Simulation summary

According to r²SCAN, W_Ir at the Σ3 (111)[1-10] STGB in CsCl-type IrAl (substituting on the most open Ir site, one solute atom per 0.62 nm²) (remark: not checked against measurements) has a segregation energy from a substitutional site in bulk IrAl (negative if bound) of 0.49 eV.
At the RPBE//rev-vdW-DF2 level, the reaction (CH3)2NNH2* → CH3N(CH2)NH2* + H* on Ir(111) precovered with 1.9 (Cp) per nm² (1.61 nm² cell) (remark: the layer has a lower arrangement that the search missed) shows an activation barrier from the adsorbed reactant of 0.87 eV.
According to HSE06, substitutional hafnium on the bismuth site (HfBi) in rhombohedral Bi2Se3 (remark: a further charge may be stable; this method missed its lab check) has a highest stable charge of 1 e and a lowest stable charge of 0.00 e.
According to r²SCAN+rVV10, a gain peak (mostly the antisymmetric deformation of CH3 bonded to Si) in the infrared difference spectrum (after less before, reacting groups only, field normal to the surface, 20 cm-1 line width) of the step O-H* + SiMe3(NC4H8) → O-SiMe2(NC4H8)* + CH4 on hydroxylated (101) face of α-cristobalite SiO2 with 4.9 OH nm⁻² present as single silanols (1.6 nm² cell) (remark: not checked against measurements; the product may have lower forms) has an infrared intensity gained (per cell, as that of one line of the same height) of 5.6 km/mol.
According to RPBE ΔSCF on r²SCAN+rVV10 geometries, a surface Ti atom (bonded to 5 N, and to F of the adsorbate; 0.2 Å above the adsorbate-free surface's top heavy atom) beside the adsorbed product of the step WF6 → WF5* + F* on clean TiN(100) surface (coverage 0.86 per nm²) (remark: its lab check passed, but had no case like this; the program warned about the relaxation's electronic state; its calibration, in a metal, may not carry over; the product may have lower forms) has a core-level Ti 2p3/2 binding energy (from the Fermi level, calibrated to one measured line) of 455.41 eV.
According to HSE06, Ca on W's site in free-standing monolayer 2H-WSe2 (remark: the spin is unsure; may be a broken-symmetry spin state; such sites, shapes and spins missed their lab check) has a net spin moment (charge -1) of 1 μB and a net spin moment (charge -2) of 0.0 μB.
According to r²SCAN+rVV10, the reaction Si-N + HBr → Si-Br + H-N of one molecule with one Si-N bond in amorphous hydrogenated silicon-rich nitride (SiN:H) with 13 atomic percent hydrogen (simulation cell Si52N56H16) (at one 1.74 Å bond picked for a low transition state and for a low product, with the attacked Si bonded to 2 N and 2 Si, and the leaving N to 1 H and 2 Si at angles of 113° and 138° to the bond) (remark: the glass is a bond-switching model; the attacked bond doesn't fully break) has a zero-point correction to the transition-state energy (relative to the free gas and the empty glass) of 0.01 eV and a zero-point correction to the reaction energy (from the free gas and the empty glass) of 0.18 eV.
According to dielectric-dependent r²SCAN hybrid on r²SCAN geometries, Ni on Si's site at the C core of the Lomer edge dislocation in SiC (space group #216) (Burgers vector 1/2⟨110⟩, line along ⟨110⟩, glide plane (001), core structure: 5/7 ring, one defect per 12.3 Å of line) (remark: the same calculation in r2SCAN missed its lab check in Si; the crystal between the cell's cores is strongly sheared) has a binding energy to the dislocation (positive if they attract, charge -1) of 1.13 eV.
At the HSE06 ΔSCF on r²SCAN+rVV10 geometries level, an I atom (in I3Ti; bonded to Ti) of reacted TiI4 (split into I3Ti (on O and Zr) and I (on Zr)) on clean monoclinic ZrO2(-111) slab (coverage 0.75 per nm²) (remark: its lab check passed, but had no case like this; other products may be lower) shows a core-level I 3d5/2 binding energy (from the vacuum level of the adsorbate-free surface, calibrated to one measured line) of 624.00 eV.
According to RPBE on rescaled r²SCAN geometries, a free-standing 1.83 nm thick (112) film of Al3Ti (space group #139) (D022 structure, 8 atomic layers) (remark: functionals differ widely on its moments) has a density of states at the Fermi level of 0.530 states/(eV atom).
According to DD-RSH-CAM, substitutional cerium on the silicon site (CeSi) in GeSi3 (space group #115) (an ordered alloy, on the 2g site with 2 Si + 2 Ge neighbours at a mean 2.38 Å) (remark: a charge may not be stable; this method missed its lab check on levels) has a zero phonon line (electron capture at charge +1) of 0.46 eV.
According to r²SCAN, amorphous W4N with one W atom replaced by Li (mean over sites) (remark: not checked against measurements; a learned potential made the glass) has a substitution energy (against bulk Li and bulk W) of 0.68 eV.
According to rev-vdW-DF2, the reaction Al(N(CH3)2)3Cl* → Al(N(CH3)2)3* + Cl* on Al-terminated NiAl(100) (remark: DFT didn't follow the whole path) has a Al-Cl distance in the transition state (breaking bond) of 2.27 Å, a magnitude of the transition state's imaginary frequency (rigid slab) of 18 cm-1, a net Bader charge on the adsorbate in the transition state of -1.24 e and a zero-point correction to the forward barrier of -0.05 eV.
According to r²SCAN+rVV10 on rescaled r²SCAN geometries, chlorine in an interstitial position (Cl_{i}) in WN (space group #221) (Cl takes a site of N and pushes that atom out, under 1 bar each of HCl and H2, if no compound forms) (remark: not checked against measurements; the lowest interstitial has a host atom off its site, which may take a high barrier to reach; in the undisturbed crystal it would dissolve less, bind to vacancies much more strongly and perhaps move faster) has a log10 of the solubility in Cl atoms per host atom (100 °C) of -56.2, a log10 of the solubility in Cl atoms per host atom (400 °C) of -33.2 and a log10 of the solubility in Cl atoms per host atom (800 °C) of -22.5.
According to HSE06 (partly with r²SCAN force constants) + T-matrix, substitutional hydrogen on the oxygen site (HO) in ZnInGaO4 (space group #160) (ordered model, (1 Ga + 3 Zn)-coordinated O site, charge +1) (remark: not checked against measurements; the defect's scattering is probably a little low; a charged defect's resonance can depend on the cell's size; the real, disordered material conducts heat much less well) has a lowest resonant phonon-scattering frequency (sharp or broad, from the scattering phase shifts) of 2.6 THz.
At the HSE06 level, an O vacancy near the interface of amorphous HfO2 on amorphous In2O3 (5.4 Å into the amorphous HfO2 from interface 1, at a site bonded to 2 Hf) (remark: one site in one model; one charge is only metastable; this method missed its lab check; includes rebonding) shows a vertical level above valence band of amorphous In2O3 (charge 0 to +1) of 2.09 eV, a relaxation energy after the vertical transition (charge 0 to +1) of 0.88 eV and a mass-weighted displacement ΔQ between the charge states (+1/0) of 9.0 amu^½ Å.
According to rev-vdW-DF2//r²SCAN+rVV10, Au(100) + 8.9 F/nm² (adsorbed on the bare surface) (1.34 nm² cell) (remark: a rebuilt layer, which a real surface needn't reach; r2SCAN+rVV10 missed its lab check on level shifts) has a work function of 6.82 eV and a change in work function from the unmodified surface of 1.51 eV.
At the PBEsol ΔSCF on r²SCAN+rVV10 geometries level, a Si atom (in H8NSi3; bonded to 2 H and N, and to O of the surface; Si-N 1.80 Å, Si-surface O 1.60 Å) of reacted trisilylamine (split into H8NSi3 (on O and Zn) and H (on Zn)) on hydroxylated wurtzite ZnO(0001), with 5.6 bridging OH per nm² (coverage 0.92 per nm²) (remark: not checked against measurements; the slab has an unscreened polarization field; other products may be lower) shows a core-level Si 2p3/2 binding-energy shift (relative to Si bonded to 3 H and N in gaseous SiH3(NSi2H6)) of -2.70 eV.
According to DD-PBE0 on HSE06 geometries, a vacancy–gallium defect pair (VN–GaAl) in 2H-AlN (charge 0, spin 1/2, about C1 symmetry, nucleus: N with 4 Al at 1.87 to 1.89 Å, 4.44 Å from the atom with the most spin) has an isotropic ¹⁴N hyperfine coupling a of 17.5 MHz, an axial ¹⁴N hyperfine coupling b (A∥ = a + 2b) of 1.83 MHz, a quadrupole coupling eQVzz/h of ¹⁴N of 0.14 MHz and a net spin on the atom (in its Voronoi cell) of 0.041 electrons.
According to optB88-vdW//rev-vdW-DF2, H elimination from adsorbed SiH4 to adsorbed SiH3 on Si-terminated CoSi2(111) carrying 4.0 Cp/nm² (1.49 nm² cell) (remark: the same calculation in rev-vdW-DF2 missed its lab check on clean surfaces' barriers; the layer has a lower arrangement that the search missed; the barrier may be too high, as the path starts above the reactants' lowest state; the saddle has no imaginary mode on a rigid slab; the layer rearranges into a higher form than its reference, and a lower one may exist; DFT didn't follow the whole path) has an activation barrier from the adsorbed reactant of 0.48 eV and an energy of the transition state relative to the gas-phase reactant of 0.13 eV.
According to PBEsol on r²SCAN geometries, Sb migration by the vacancy mechanism in Ru (space group P63/mmc) (on Ru's site, paired with a vacancy of Ru) (remark: the same calculation in r2SCAN missed its lab check on differences between solutes) has an activation energy of diffusion with equilibrium vacancies of 4.94 eV and an activation energy of diffusion at a fixed vacancy concentration of 1.90 eV.
At the harmonic transition-state theory on RPBE//rev-vdW-DF2 level, decomposition of adsorbed Hf(HBr)NBr3 to adsorbed HfNBr3 and adsorbed HBr on Hf/N-terminated HfN(100) (remark: freeing the products takes more than this barrier; only an estimate, as no saddle converged; a reactant or product has no intact minimum) shows a log10 of the forward rate constant in s⁻¹ (200 °C) of 10.5, a log10 of the forward rate constant in s⁻¹ (300 °C) of 10.7 and a log10 of the forward rate constant in s⁻¹ (400 °C) of 10.9.
According to ωB97X-D3(BJ), the transition state of the gas-phase ligand exchange CuI + SiCl4 → CuCl + SiCl3I (singlet path) has a Cu-I distance (breaking bond) of 2.36 Å, a Cu-I Mayer bond order (breaking bond) of 1.01, a Si-Cl distance (breaking bond) of 3.04 Å, a Si-Cl Mayer bond order (breaking bond) of 0.15, a Cu-Cl distance (forming bond) of 2.07 Å and a Cu-Cl Mayer bond order (forming bond) of 0.94.
At the HSE06 on r²SCAN+rVV10 geometries level, a freestanding (001)-oriented film of θ-phase Al2O3 (C2/m, 6 cation layers thick) (indexed on a 11.8 × 2.9 × 5.6 Å cell, at -2% biaxial strain, bare) (remark: not checked against measurements) shows a surface energy (mean of both faces, relative to the equally strained crystal) of 1.93 J/m² and an energy relative to the bulk α (corundum, R-3c) phase without strain of 403.4 meV per cation.